Calculated properties

Crystal & Symmetry & Case & Theory & Remark & Result \\
\hline
La2MgNi2 & P4/mbm, No. 127 & r2SCAN structure & HSE06 + Boltzmann transport with a constant mean free path & the same calculation in r2SCAN missed its lab check & ordinary weak-field Hall coefficient at 295 K (negative if electron-like) (field along a) -0.754 ×10⁻¹⁰ m³/C; ordinary weak-field Hall coefficient at 295 K (negative if electron-like) (field along c) -1.44 ×10⁻¹⁰ m³/C; ordinary weak-field Hall coefficient at 295 K (negative if electron-like) (averaged over directions) -0.981 ×10⁻¹⁰ m³/C \\
Mg in place of one Cu atom 5.4 Å below the Cu(100) surface & - & - & rev-vdW-DF2 & - & height of Mg above the clean surface's top atoms -5.32 Å; displacement of Mg from the lattice site 0.04 Å; distance from Mg to the nearest Cu 2.58 Å; Bader charge of Mg 1.49 e; largest displacement of a host atom 0.10 Å \\
rutile SnO2 & P42/mnm & Si on Sn's site, charge +1, spin 1/2, about C2v symmetry, nucleus: Sn with 6 O at 2.03 to 2.24 Å, 2.24 Å from the atom with the most spin, mean of 2 alike & PBEsol on HSE06 geometries & - & net spin on the atom (in its Voronoi cell) -0.005 electrons \\
wurtzite CdS & P63mc & interstitial Na, with the pure elements as reservoirs & hybrid DFT (HSE06) & a lower state may be missing; not checked against measurements & formation energy with Fermi level in mid gap -1.14 eV; most stable charge with Fermi level in mid gap 1 e; formation energy with Fermi level at valence band top (charge +1) -2.25 eV \\
Ag & Fm-3m & Rh on Ag's site & r²SCAN + defect scattering theory & - & residual resistivity in the dilute limit 2.69 μΩ cm per at.% \\
(0001) face of ruthenium with 25% of its hcp hollows filled by oxygen in a 2×2 superstructure & - & N atom (bonded to 2 H and N; donating an H bond to O) of intact adsorbed N2H4, coverage 0.99 per nm² & RPBE ΔSCF on r²SCAN+rVV10 geometries & - & core-level N 1s binding energy (from the Fermi level, calibrated to one measured line) 399.41 eV \\
adsorbate-free CoSi2(111) cut to expose an intact Si-Co-Si sandwich layer & - & surface Co atom (bonded to 7 Si, and to Cl of the adsorbate; 0.5 Å below the adsorbate-free surface's top heavy atom; one of 2 alike) beside reacted SOCl2 (split into OS (on Co and Si) and 2 × Cl (on Co and Si)), coverage 0.91 per nm² & r²SCAN on r²SCAN+rVV10 geometries & other products may be lower & Bader charge of Co (ground state) -0.82 e; Bader charge of Co (with the core hole, counting its charge) -0.56 e; range of the initial-state Co 2p3/2 shifts over the like atoms (highest less lowest) 0.06 eV \\
diamond cubic Si & Fd-3m & Au on Si's site next to C on Si's site, charge 0, spin 1/2, about Cs symmetry, nucleus: Si with 3 Si at 2.34 to 2.40 Å and 1 Au at 2.47 Å, 3.75 Å from the atom with the most spin, mean of 2 alike & DD-PBE0 on HSE06 geometries & the isotropic part lacks core polarization & isotropic ²⁹Si hyperfine coupling a -27.3 MHz; axial ²⁹Si hyperfine coupling b (A∥ = a + 2b) -6.60 MHz \\
product complex of the gas-phase ligand exchange Al(CH3CH(CH3)O)(CH3)2 + AlH3 → AlH(CH3CH(CH3)O)(CH3) + AlH2(CH3) & - & singlet & ωB97X-D3(BJ) & - & Al-C distance (bond that the reaction forms) 1.95 Å; Al-C Mayer bond order (bond that the reaction forms) 1.11 \\
alpha-quartz O2Si & P3221, No. 154 & defect pair of a F atom occupying an O lattice site and a F interstitial, charge 0, C1 symmetry & DFT (r2SCAN) & - & bond length F-Si (the shortest at the defect) 1.581 Å; bond length F-Si (the 2nd shortest at the defect) 1.589 Å; net spin moment 0 μB \\
N on O's site in amorphous InGaZnO4 (cooled at 3 K/ps) & - & at an O site originally bonded to Zn at 1.99 Å, In at 2.03 Å, In at 2.05 Å & DD-PBE0 & a learned potential made the glass; not checked against measurements, and a related check on crystals missed; one site in one model & reaction energy of filling the O vacancy (negative if favourable) (from ½N2, charge 0 when empty and -1 when filled, Fermi level at the conduction band minimum) 0.63 eV; reaction energy of filling the O vacancy (negative if favourable) (from ½N2, charge +2 when empty and -1 when filled, Fermi level at the conduction band minimum) -1.02 eV \\
polar orthorhombic HfO2 & Pca21, No. 29 & Sn atom occupying a Hf lattice site, with the pure elements as reservoirs & hybrid DFT (HSE06) & a hybrid suits this metal reservoir poorly; not checked against measurements & formation energy with Fermi level in mid gap 6.34 eV; most stable charge with Fermi level in mid gap 0.00 e; formation energy with Fermi level at valence band top (charge 0) 6.34 eV; formation energy with Fermi level at valence band top (charge -2) 15.41 eV \\
zero-bias MIM junction of FE Hf0.5Zr0.5O2(001) (Pca2_1) with W(110) on both sides & - & 8 cation planes thick, ordered alloy, bcc W strained to fit the film, abrupt single-domain model, polarization counted from cubic fluorite, at the interface that the polarization points toward & r²SCAN+rVV10 & not checked against measurements & distance from the film's outermost cations to the electrode's first plane 2.55 Å; buckling of the electrode's first plane 0.33 Å; Bader charge of the nearer half of the electrode -0.10 e/nm²; mean Bader charge of the film's outermost O -1.26 e; greatest height of the film's O beyond its outermost cations 0.90 Å \\
neutral Ni atom interacting with a neutral Se atom in vacuum & - & lowest electronic state found, the interaction energy over the bare nuclei's repulsion & scalar-relativistic r²SCAN & not checked against measurements & screening function (1.2 Å apart) 0.00300; screening function (1.3 Å apart) 0.00186; screening function (1.4 Å apart) 0.00107; screening function (1.5 Å apart) 0.000511; screening function (1.6 Å apart) 0.000119; screening function (1.8 Å apart) -0.000331 \\
reaction SiH4* + Cl* → SiH3* + HCl* on Si-terminated NiSi2(111) & - & - & harmonic transition-state theory on optB88-vdW//rev-vdW-DF2 & the same calculation in rev-vdW-DF2 missed its lab check on barriers; only an estimate, as no saddle converged & log10 of the forward rate constant in s⁻¹ (200 °C, per site at unit coverages) -3.1; log10 of the forward rate constant in s⁻¹ (300 °C, per site at unit coverages) -0.6; log10 of the forward rate constant in s⁻¹ (400 °C, per site at unit coverages) 1.1; log10 of the backward rate constant in s⁻¹ (300 °C, per site at unit coverages) 5.3 \\
transformation of H2O2 plus GeH(OH)2(GeH3) into H2O plus Ge(OH)3(GeH3) under aqueous conditions & - & undissociated molecules at 1 mol/L in pure water, no explicit solvent & r²SCAN-D4/SMD//B3LYP-D4 & checked against only a few measurements & Gibbs energy of reaction at 25 °C -382.3 kJ/mol \\
Mo3Si & Pm-3n & - & DFT (r2SCAN) & not checked against measurements & bulk ballistic conductance per area at 300 K (along [100]) 0.826 ×10¹⁵ S/m² \\
sinoite (N2OSi2) & - & B atom occupying an O lattice site & hybrid DFT (HSE06) & - & zero phonon line (hole capture at charge -1) 3.68 eV; relaxation energy (hole capture at charge -1) 0.91 eV; mean phonon energy (hole capture at charge -1) 79 meV; lower bound on the Huang Rhys factor (hole capture at charge -1) 11.6; classical barrier to nonradiative capture (hole capture at charge -1) 2.09 eV; emission peak if radiative (hole capture at charge -1) 2.76 eV \\
Al2Cu & I4/mcm, No. 140 & unsupported nanowire of diameter 0.49 nm with its axis along [110], made, 11 atoms per repeat, as Al7Cu4, 300 K, current along the wire & PBEsol on rescaled r²SCAN geometries & not checked against measurements; partly reconstructed from the ideal cut & ballistic conductance (Fermi level shifted by -0.2 eV) 2.63 G₀; ballistic conductance (Fermi level shifted by -0.1 eV) 2.08 G₀; ballistic conductance (Fermi level shifted by +0.1 eV) 2.02 G₀; ballistic conductance (Fermi level shifted by +0.2 eV) 2.39 G₀ \\
adsorbed CH3CCH on Sc–Si-terminated ScSi(010) (lattice constants ordered c < a < b) & - & - & rev-vdW-DF2 & - & shortest bond from adsorbate C to surface Si 1.93 Å; shortest bond from adsorbate C to surface Sc 2.37 Å; longest C-H bond length within the adsorbate 1.11 Å; longest C-C bond length within the adsorbate 1.52 Å \\
SiH4* on rutile TiO2(110) fluorinated with 5.2 on-top and 5.2 bridging F per nm² & - & coverage 0.87 per nm², intact & r²SCAN+rVV10 & the surface is metastable, as it has a lower form; at best metastable, as a reacted form is lower in r2SCAN+rVV10 & deformation energy of the surface 0.00 eV; deformation energy of the adsorbate 0.00 eV; interaction energy of the deformed adsorbate and surface -0.18 eV; nonlocal dispersion term of the adsorption energy -0.13 eV; zero-point energy change on adsorption 0.04 eV; highest harmonic wavenumber of the adsorbate 2249 cm-1 \\
Σ11 (113)[1-10] symmetric tilt grain boundary in CsCl-type NiAl & - & - & DFT (r2SCAN) & - & shortest Al-Al distance 2.63 Å; shortest Al-Ni distance 2.30 Å; shortest Ni-Ni distance 2.44 Å \\
Hf0.5Zr0.5O2 (Pca2₁) doped with Ce at 9.38% of the cation sublattice & - & stress-free, one quasi-random Zr15Hf14Ce3O64 cell, single domain, axis 1 the long one and 3 along the polarization as counted from fluorite & DFT (LDA) & not checked against measurements & piezoelectric constant e33 -1.71 C/m²; piezoelectric constant e31 -1.05 C/m²; piezoelectric constant e32 -1.41 C/m²; piezoelectric constant e15 -0.09 C/m²; piezoelectric constant e24 0.76 C/m² \\
gaseous IrF(CO)⁺ & - & doublet, cation of: carbonylfluoroiridium & ωB97X-D3(BJ) & - & zero-point energy 0.284 eV \\